First-principles data

BaCu<sub>2</sub>S<sub>2</sub> (Fmmm, #69) by r2SCAN -> density ρ 5.01 g/cc, energy above the convex hull of competing phases 62 meV per atom, cohesion energy 4.21 eV atom⁻¹
CaMgPN3 (Cc) by r2SCAN -> formation energy per atom -1.18 eV atom⁻¹
(PH<sub>4</sub>)(H<sub>2</sub>PO<sub>2</sub>) (Cmme, #67) by r2SCAN+D4 -> density ρ 1.81 g/cc, energy above the convex hull of competing phases 75 meV per atom
KPdReO<sub>5</sub> (Imma, #74) by r2SCAN -> density ρ 6.02 g/cc, energy above the convex hull of competing phases 181 meV per atom, cohesion energy 4.84 eV atom⁻¹, DOS(E<sub>F</sub>) 0.15 per eV per atom
B2 caesium bromide by r2SCAN0 -> formation energy per atom -2.09 eV atom⁻¹ [measured: formation enthalpy = -406 kJ/mol (298 K)]
CaGdRuH<sub>6</sub> (F-43m, #216) by r2SCAN -> cell volume per atom 10.2 Å^3/atom
CsAu3Tl2Sb2 (R-3m), no spin by r2SCAN+rVV10 -> formation energy per atom -0.21 eV atom⁻¹
CsMgSb (P213) by HSE06 -> calculated minimum direct energy gap 1.76 eV